DFT results

formula  system  theory  remark  result
otherwise unpassivated InP(110) surface  reaction C(CH3)3* → H* + CH2C(CH3)2(g) (β-hydride elimination; the group's β H atom goes to a surface P atom that is bonded to its site) at two bonded surface atoms (In-C(CH3)3 and bare P), in-plane supercell area 1.47 nm²  rev-vdW-DF2//r²SCAN+rVV10  not checked against measurements  reaction energy (to the separated products) 0.81 eV
amorphous In-Zn mixed oxide with a molar In-to-Zn ratio of 2:1  Zn atom (bonded to 4 O; 2.49 Å from the defect) at interstitial H (charge +1; as a hydroxyl; nearest metals Zn at 2.4 Å, Zn at 2.5 Å, In at 2.6 Å, Zn at 2.6 Å and Zn at 3.0 Å)  LAK on r²SCAN geometries  such values missed their lab check; a learned potential made the glass  quadrupole coupling C_Q of ⁶⁷Zn 15.5 MHz
free-standing (010) slab of polar orthorhombic (Pca21) HfO<sub>2</sub> with 6 cation layers  polar axis c, 2×1 cell, bare, doped with 1 Ti for Hf per 53 Å² cell, dopants in the outermost cation layer at the face with the higher vacuum level before doping  one-shot HSE06 on r²SCAN+rVV10 orbitals and geometries  the same calculation in r2SCAN+rVV10 missed its lab check  segregation energy from the film's middle (negative if favorable) -0.727 eV per Ti
reaction of H<sub>3</sub>O⁺(aq) with the In<sub>2</sub>O<sub>3</sub> model cluster InF<sub>2</sub>(H<sub>2</sub>O)-OIn(OH)<sub>2</sub>(H<sub>2</sub>O) that hydrolyzes the In–O bond  with 3 extra water molecules treated explicitly, 1 mol L⁻¹ etchant, via hydrolysis  ωB97M-V/SMD//B3LYP-D4  this method missed its lab check; the metal has fewer neighbors than in many solids, so may react far more easily than its film; the metal may hold too few waters; ωB97M-V's barriers on metals are below measured ones; forms with a further bridge, which can be much lower, were left out  gas-phase electronic part of the Gibbs energy barrier at 25 °C 55.7 kJ/mol; continuum solvation part of the Gibbs energy barrier at 25 °C -8.8 kJ/mol; zero-point part of the Gibbs energy barrier at 25 °C -0.4 kJ/mol; thermal enthalpy part of the Gibbs energy barrier at 25 °C -3.2 kJ/mol; entropic (-TΔS) part of the Gibbs energy barrier at 25 °C 6.0 kJ/mol
bare Rh(111) surface  band of the in-plane vibration of H bonded to three Rh (the higher in wavenumber of 2 such; one mode per cell) at the reacting site before the step Cl* + H* → HCl (earlier: HCl dissociates at a bond to H), 1.0 nm² per periodic cell  r²SCAN+rVV10  not checked against measurements  infrared intensity (per cell, field normal to the surface) 0.0 km/mol
product complex for the gas-phase abstraction reaction In(CH<sub>3</sub>)<sub>3</sub> + NH<sub>2</sub> → In(CH<sub>2</sub>)(CH<sub>3</sub>)<sub>2</sub> + NH<sub>3</sub>  spin multiplicity 2  r²SCAN-D4//ωB97X-D3(BJ)  not checked against measurements  enthalpy at 298 K relative to the separated reactants -89.7 kJ/mol
gas-phase abstraction Mo((CH3)3CN)2Cl2 + H → Mo(CH3C(CH2)(CH3)N)((CH3)3CN)Cl2 + H2  -  ωB97X-D3(BJ)  -  H-H distance (new bond in the second product) 0.76 Å; H-H Mayer bond order (new bond in the second product) 1.00
low-cristobalite SiO<sub>2</sub>(101) carrying 4.9 single (Q³) SiOH groups per 100 Å²  reaction O-H* + BEt3 → O-BEt2* + C2H6 (first ligand exchange), A<sub>cell</sub> = 1.63 nm²  HSE06-D3(BJ)//r²SCAN+rVV10  -  calculated gap of the thin slab with its surface states (before the step) 7.75 eV; highest occupied level of the slab (before the step, relative to vacuum) -9.19 eV; lowest unoccupied level of the slab (before the step, relative to vacuum) -1.44 eV; calculated gap of the thin slab with its surface states (at the transition state) 6.40 eV; calculated gap of the thin slab with its surface states (after the step, with any gaseous product gone) 6.38 eV; highest occupied level of the slab (after the step, with any gaseous product gone, relative to vacuum) -7.63 eV
Si-site vacancy in the interface region of SiO<sub>2</sub> on a 4H-SiC(1-100) substrate  1.9 Å inside the 4H-SiC as measured from interface 1, site with 4 bonds to C  hybrid DFT (HSE06)  one site in one model; the defect moves or rebonds away from this site; a broken-symmetry spin state  net spin moment (charge state 0) 0.00 μB; shortest distance across the vacancy, C-C (charge state 0) 1.56 Å; largest Hirshfeld spin of one atom, on C (charge state 0) 0.42 μB
Sc,Mo-codoped polar orthorhombic ZrO<sub>2</sub> (Pca2₁) with 12.5% Sc and 6.25% Mo on the cation sites  zero external stress, random alloy modelled by one Zr<sub>26</sub>Sc<sub>4</sub>Mo<sub>2</sub>O<sub>64</sub> SQS  hybrid DFT (HSE06)  -  mean static permittivity (at fixed strain) 26.9; static permittivity along the long axis a (at fixed strain) 20.7; static permittivity along b (at fixed strain) 29.0; static permittivity along the polar axis c (at fixed strain) 31.0
La<sub>2</sub>Si<sub>2</sub>O<sub>7</sub> (amorphous)  reaction La-O + CH3OH → La-OCH3 + H-O of one molecule with one La-O bond, for cleavage of one 2.16 Å bond chosen for its low transition- and final-state energies, with attack on La bound to 6 O and the leaving O bridging 3 La at 127° and 138° to the cleaved bond  rev-vdW-DF2 on r²SCAN+rVV10 geometries  the same calculation in r2SCAN+rVV10 missed its lab check on reaction energies; a learned potential made the glass; other bonds change too; the search is unsure in glasses with a metal; the attacked bond doesn't fully break  reaction energy (from the free gas and the empty glass, negative if favourable) -0.92 eV
the reaction cyclo[CH(SiH2)CHCHCHCH]* → cyclo[CH(SiH)CHCHCHCH]* + H* on Si/Ti-terminated C54-TiSi2(131) (axes a < b < c)  -  harmonic transition-state theory on optB88-vdW//rev-vdW-DF2  the same calculation in rev-vdW-DF2 missed its lab check on barriers  log10 of the backward rate constant in s⁻¹ (300 °C, per site at unit coverages) 6.3